vanadium titanium rhenium sulfide (V2TiReS8) (Pmm2), Pmm2 atomic arrangement with 0% mixed pairs
functional: HSE06+D3(BJ)
remark: doubtful: it includes the strain energy of another functional's geometry
energy relative to the Pmm2 order with 57% unlike pairs: -0.093 meV/atom

molybdenum rhenium tin sulfide (Mo2ReSnS8) (Pm)
functional: BEEF-vdW
remark: doubtful: it includes the strain energy of another functional's geometry
energy relative to the Pmm2 order with 57% unlike pairs: -6.731 meV/atom

Mg3 S2 Se1 Te1 Zn1 (C2)
functional: DFT (LDA)
remark: doubtful: it includes the strain energy of another functional's geometry
energy relative to the Pmm2 order with 57% unlike pairs: -2.581 meV/atom